ordered Zr0.75Ti0.25N [Cmmm], neutral interstitial H, 32-atom cell, from the pure elements by OFR2 (remark: doubtful: it includes the strain energy of another functional's geometry) -> ΔE_f 1.3 eV
half-Heusler LiAlSi, neutral Al vacancy, 48-atom cell, from the pure elements by optB86b-vdW (remark: doubtful: it includes the strain energy of another functional's geometry) -> ΔE_f 2.7 eV
V5O12 [P1], neutral vanadium vacancy (site 4 of 5), 34-atom cell, O-rich by DFT (PBEsol) (remark: doubtful: the cell, or its vacuum, may be too small for this result) -> ΔE_f 3.1 eV
La3Ag2Al7 [R-3m], neutral Al-on-Ag antisite, 48-atom cell, from the pure elements by r2SCAN meta-GGA -> ΔE_f 0.3 eV
Yb3Cu4Si4 [C2/m], neutral Yb vacancy (12-fold site), 33-atom cell, from the pure elements by DFT (PBEsol) -> ΔE_f 3.7 eV
SrGa2B2O7 [Cmcm], neutral O vacancy (site 1 of 4), 48-atom cell, from the pure elements by HSE06 hybrid DFT -> ΔE_f 5.5 eV
TaCuAl6 [P4/mmm], neutral Al-on-Ta antisite, 32-atom cell, from the pure elements by DFT (PBEsol) -> ΔE_f 0.6 eV
La2YAg [C2/m], neutral interstitial Ag, 32-atom cell, from the pure elements by r²SCAN+D3(BJ)-ATM -> ΔE_f 0.1 eV
NbIrCo4 [F-43m], neutral Nb vacancy, 24-atom cell, from the pure elements by PET-OMat-S (machine-learned potential) -> ΔE_f 3.9 eV
Sc2IrInO8 [Cmmm], neutral In-on-Sc antisite, 24-atom cell, from the pure elements by MACE-MPA-0 (machine-learned potential) -> ΔE_f 5.1 eV
AlB2PAs2 [Imm2], neutral P-on-As antisite, 30-atom cell, from the pure elements by DFT (PBEsol) -> ΔE_f -0.5 eV
ScPtZn [Cmcm], neutral interstitial Zn, 36-atom cell, from the pure elements by HSE06 hybrid DFT (remark: doubtful: it includes the strain energy of another functional's geometry) -> ΔE_f 1.6 eV
HfV2P [Cmcm], neutral vanadium vacancy, 24-atom cell, from the pure elements by PET-OMat-S (machine-learned potential) -> ΔE_f 2.6 eV
Au12CuIn3 [Amm2], neutral Au vacancy (site 5 of 7), 32-atom cell, from the pure elements by PET-OMAD-S (machine-learned potential) -> ΔE_f 0.3 eV
Ca3Pt3Cu [Cmcm], neutral Ca vacancy (14-fold site), 42-atom cell, from the pure elements by DFT (PBEsol) -> ΔE_f 3.2 eV
HgZn2S2Se [R3m], neutral Zn-on-Hg antisite, 24-atom cell, from the pure elements by MACE-MPA-0 (machine-learned potential) -> ΔE_f -1.3 eV